First-principles data

According to r2SCAN, Cs2SrPa2O7 (space group I4/mmm) has a volume of 19.3 Å³ per atom.